Simulation summary

hybrid DFT (HSE06) run on Na2PdH6 [Fm-3m] finished: atomic volume = 11 Å3/atom
DFT (PBEsol) run on AuCu2Ag4In2 [Cm] finished: atomic volume = 17 Å3/atom
DFT (r2SCAN) run on Ba2Al [C2/m] finished: atomic volume = 49 Å3/atom
DFT (r2SCAN) run on KRhSe2 [P-3m1] finished: atomic volume = 23 Å3/atom